DFT results

We ran r2SCAN on Mg2HfO4 [Imma, no. 74] and found that its calculated lowest direct band-gap energy E_dir is 4.869 eV.

When Ag2Bi2S3Se [C2] (on the lattice of Ag2Tl2S3Se) is calculated with evGW0@r²SCAN, the calculated lowest direct band-gap energy E_dir is 1.121 eV.

We ran HSE06 on LiCdAlS3 [Cm] and found that its calculated lowest direct band-gap energy E_dir is 3.461 eV.

When 3R-CuAlO2 is calculated with PBEsol, the calculated lowest direct band-gap energy E_dir is 2.570 eV.

When LaAgCdP2 [P3m1] (on the lattice of LaAgCdAs2) is calculated with HSEsol, the calculated lowest direct band-gap energy E_dir is 1.243 eV.

When Mg2STe [I-42d] (at 3 GPa) is calculated with vdW-DF3-opt2, the calculated lowest direct band-gap energy E_dir is 2.668 eV.

When Rb2FCl [R-3m, no. 166] (keeping the Cs2FCl lattice) is calculated with M06-2X, the calculated lowest direct band-gap energy E_dir is 7.608 eV.

We ran WC on K2TeSOF4 [Cm, no. 8] and found that its calculated lowest direct band-gap energy E_dir is 2.197 eV.

When BeCu2SiSe4 [I-42m] is calculated with HSE06, the calculated lowest direct band-gap energy E_dir is 1.761 eV.

We ran r2SCAN on ordered Mg0.5Zn0.5S0.5Se0.5 [R3m, no. 160] and found that its calculated lowest direct band-gap energy E_dir is 2.206 eV.

When TiZrSnSe6 [R3, no. 146] (keeping the HfZrSnSe6 lattice) is calculated with HSE06, the calculated lowest direct band-gap energy E_dir is 1.040 eV.

We ran HSE06+D3(BJ) on ordered WS1.5Te0.5 [P3m1, no. 156] (+2% uniaxial deformation along [11-20], cell otherwise fixed) and found that its calculated lowest direct band-gap energy E_dir is 1.203 eV.

When 3R-WS2 (+1.5% shear, axes [1-100] and [11-20]) is calculated with rev-vdW-DF2, the calculated lowest direct band-gap energy E_dir is 1.880 eV. Measurements on unstrained WS2 (3R, R3m) find a smallest direct gap of 2.06 eV (77 K, A exciton transition energy, exciton binding not added).

When MgCdZnS3 [P3m1, no. 156] is calculated with MS2, the calculated lowest direct band-gap energy E_dir is 2.117 eV.

We ran HSE06 on ordered Cd0.25Hg0.25Zn0.5S [Cm, no. 8] (+1.5% axial strain in the [010] direction) and found that its calculated lowest direct band-gap energy E_dir is 2.062 eV.

We ran MS-PBEl on Mg4Bi6O13 [Amm2, no. 38] and found that its calculated lowest direct band-gap energy E_dir is 2.420 eV.

When BeAg2SnTe4 [I-42m] is calculated with HSE06 (remark: doubtful), the calculated lowest direct band-gap energy E_dir is 0.364 eV.

We ran DSH on Sb2O3 [Fdd2] and found that its calculated lowest direct band-gap energy E_dir is 5.670 eV. Experiment gives Sb2O3 (orthorhombic, Pccn) an optical gap of 3.3 eV.

We ran PBEsol on NaKS [P4/nmm, no. 129] and found that its calculated lowest direct band-gap energy E_dir is 1.935 eV.

We ran HSE06 on Sr2CaBN3 [P4/mmm] and found that its calculated lowest direct band-gap energy E_dir is 1.656 eV.

We ran PBEsol on GaAlB2P4 [Amm2] and found that its calculated lowest direct band-gap energy E_dir is 0.595 eV.

When BeCdO2 [I-42d] (at 12 GPa) is calculated with r2SCAN, the calculated lowest direct band-gap energy E_dir is 2.228 eV.

We ran B1WC on ordered AlP0.75Sb0.25 [Amm2, no. 38] (-1% axial strain in the [100] direction) (remark: doubtful) and found that its calculated lowest direct band-gap energy E_dir is 1.141 eV.

When ordered BaPdTe0.75Se0.25 [Imm2, no. 44] (biaxially strained by +3% in the (010) plane, cell otherwise fixed) is calculated with HSE06, the calculated lowest direct band-gap energy E_dir is 0.480 eV, the strain energy is 23.06 meV/atom and the ⟨σ_∥⟩ (tension positive) is 4.002 GPa.